First-principles data

With r2SCAN+rVV10, we obtain for the reaction NH3(g) → NH2* + H* (dissociative adsorption; NH2 goes to the Ga atom and H to the N atom) at two bonded surface atoms (bare Ga and bare N) on clean In0.25Ga0.75N(10-10) (1.39 nm² cell) (remark: one random arrangement of the alloy) a new N-Ga bond length in the product of 1.85 Å and a new H-N bond length in the product of 1.02 Å.